Computed values

When La2AlN3 (lanthanum aluminum nitride) [C2/c] is calculated with r2SCAN, the mean Bader effective charge Q_B of La is 1.85 e, the mean Bader effective charge Q_B of Al is 2.45 e and the mean Bader effective charge Q_B of N is -2.05 e.
When intermetallic Ca2CoGa3 [P63/mmc] is calculated with r2SCAN, the mean Bader effective charge Q_B of Ca is 1.29 e, the mean Bader effective charge Q_B of Co is -0.59 e and the mean Bader effective charge Q_B of Ga is -0.67 e.
When CuGaO2 [Pna21] is calculated with r2SCAN, the mean Bader effective charge Q_B of Cu is 0.69 e, the mean Bader effective charge Q_B of Ga is 1.91 e and the mean Bader effective charge Q_B of O is -1.30 e.
We ran r2SCAN on intermetallic Fe2Pd3Au3 [Pmmm] and found that its mean Bader effective charge Q_B of Fe is 0.87 e, its mean Bader effective charge Q_B of Pd is -0.20 e and its mean Bader effective charge Q_B of Au is -0.38 e.